| Formula | Symmetry | Theory | net spin moment [μ_B/atom] | experiment |
|---|---|---|---|---|
| Na3Cr3VSe8 | R-3m, No. 166 | r²SCAN | 0.67 | - |
| Ni4As3SeS4 | R3 | r²SCAN | 0.08 | - |
| Ni3Pt | Pnma | r²SCAN | 0.66 | Ni0.75Pt0.25 (alloy): saturation moment per atom 0.44 μB |
| Ni2RuRh | I-4m2, No. 119 | r²SCAN | 0.00 | - |
| CuPdO2 | Pmna, No. 53 | r²SCAN | 0.00 | - |
| PuRuAsH2 | Cmcm | r²SCAN | 1.05 | - |
| Ca2LaFe3O8 | Pmc2_1, No. 26 | r2SCAN+U | 0.00 | - |
| TlGdSiS4 | P21 | r2SCAN+rVV10 | 0.00 | - |